Calculated properties

DFT-PBE gives Mg$_3$Be in #194 a density of electronic states g(E) within roughly 0.4 eV on either side of the Fermi level of 0.328 states/eV per atom.
DFT-PBE predicts that Pd in Fm-3m (remark: doubtful) has a density of electronic states g(E) within roughly 0.4 eV on either side of the Fermi level of 1.671 states/eV per atom.
DFT-PBEsol gives ruthenium diphosphide (RuP$_2$) in #71 a density of electronic states g(E) within roughly 0.4 eV on either side of the Fermi level of 0.331 states/eV per atom, a direction-averaged ω$_p$ of 5.247 eV and a directionally averaged resistivity–mean free path product of 13.21 10⁻¹⁶ Ω m².
DFT-PBEsol predicts that TaNbAl6 in Cmmm has a density of electronic states g(E) within roughly 0.4 eV on either side of the Fermi level of 0.169 states/eV per atom, a G$_H$ of 110.4 GPa, a Young's modulus E in the Hill approximation of 261.1 GPa, a frequency of the highest optical mode at Γ in the computed cell of 397.2 cm^-1, a ΔE$_{mix}$ vs. I4/mmm TaAl$_3$ and I4/mmm NbAl$_3$ of -0.969 meV atom⁻¹ and a Poisson's ratio (Hill) of 0.182.
DFT-PBEsol gives Sn$_2$SiO$_4$ in #227 (remark: doubtful) a density of electronic states g(E) within roughly 0.4 eV on either side of the Fermi level of 0.169 states/eV per atom.
DFT-PBE gives rock salt yttrium arsenide (remark: doubtful) a density of electronic states g(E) within roughly 0.4 eV on either side of the Fermi level of 0.103 states/eV per atom.
DFT (LDA) predicts that Cd$_3$Pb in #221 (remark: doubtful) has a density of electronic states g(E) within roughly 0.4 eV on either side of the Fermi level of 0.408 states/eV per atom.
RPBE predicts that B1 hafnium carbide has a density of electronic states g(E) within roughly 0.4 eV on either side of the Fermi level of 0.148 states/eV per atom, a direction-averaged ω$_p$ of 3.563 eV and a directionally averaged resistivity–mean free path product of 27.27 10⁻¹⁶ Ω m².
DFT-r2SCAN gives MoAl$_5$ in #182 a density of electronic states g(E) within roughly 0.4 eV on either side of the Fermi level of 0.185 states/eV per atom.
DFT-PBE gives Co$_3$NiSi$_8$ in #221 a density of electronic states g(E) within roughly 0.4 eV on either side of the Fermi level of 0.300 states/eV per atom.
vdW-DF-C09 predicts that rock-salt NbC in Fm-3m has a density of electronic states g(E) within roughly 0.4 eV on either side of the Fermi level of 0.362 states/eV per atom.
DFT-PBEsol gives face-centered cubic rhodium a density of electronic states g(E) within roughly 0.4 eV on either side of the Fermi level of 1.349 states/eV per atom, a G$_H$ of 174.2 GPa, a Young's modulus E in the Hill approximation of 437.0 GPa, an elastic constant C$_{11}$ of 472.1 GPa, an elastic constant C$_{12}$ of 208.5 GPa and an elastic constant C$_{44}$ of 209.9 GPa. Experimentally, it has a shear modulus of 150 GPa (fcc), a Young's modulus of 372 GPa (298 K), a C11 of 413 GPa (single crystal), a C12 of 194 GPa (fcc, 300 K) and a C44 of 184 GPa (fcc, 300 K).
AM05 predicts that FeAg in #123 has a density of electronic states g(E) within roughly 0.4 eV on either side of the Fermi level of 0.915 states/eV per atom, a degree of spin polarisation around E$_F$ of -68.34 % and a highest spin magnetic moment among all atomic sites of 2.854 μ_B.
LAK predicts that B2 TiRu has a density of electronic states g(E) within roughly 0.4 eV on either side of the Fermi level of 0.230 states/eV per atom.
DFT-PBEsol predicts that orthorhombic OsB2 in Pmmn has a density of electronic states g(E) within roughly 0.4 eV on either side of the Fermi level of 0.221 states/eV per atom, a direction-averaged ω$_p$ of 4.561 eV and a directionally averaged resistivity–mean free path product of 15.20 10⁻¹⁶ Ω m².
LDA (VWN) predicts that NiRhAl$_2$ in #123 has a density of electronic states g(E) within roughly 0.4 eV on either side of the Fermi level of 0.493 states/eV per atom.